crystal & space group & case & functional & remark & result \\
\hline
orthorhombic Lu3TaO7 & C222_1, no. 20 & - & PBEsol & - & mean atomic volume 12.7 Å3/atom \\
trigonal In2AlSb2As (11-20) surface & P3m1, no. 156 & 11.1 Å thick film & PBEsol & - & electron affinity χ 4.14 eV \\
In2CS & R3m & (11-20) surface, 7.7 Å film & r2SCAN & - & electron affinity χ 4.26 eV \\
monoclinic In4GaAs5 & Cm, no. 8 & Hg-on-In substitution (site 4 of 4), 1/12 substitution & LDA & doubtful: it includes the strain energy of another functional's geometry & substitution energy E_sub 1.02 eV \\
ZrTi5N6 & C2/m & - & PBE & - & DOS near EF (about ±0.4 eV) 0.418 states/eV per atom \\
TaW & Cmmm & (010) surface, 13.9 Å film & PBEsol & - & E_vac − EF 4.88 eV \\
rock salt GeC (001) surface & - & 15.2 Å thick film & r2SCAN & - & surface energy γ 0.82 J m-2 \\
rhombohedral InGaPSb (11-20) surface & R3m, no. 160 & 6.4 Å thick film & PBE & - & avg. NN distance rNN 2.537 angstrom; z_max − z_min of the slab's atomic positions 5.244 angstrom; shortest interatomic distance 2.403 angstrom \\